Calculated properties

We ran SevenNet-l3i5+D3(BJ) (machine-learned potential) on the neutral Sn self-interstitial in CdZn3Sn2O8 (space group Imm2) (28-atom supercell, elemental reference states) and found that its defect formation enthalpy ΔHf is 3.9 eV. When delafossite AgCrO2 (space group R-3m) is calculated with LDA+U (remark: not the ground state), the largest atomic spin magnetic moment is 2.928 μ_B.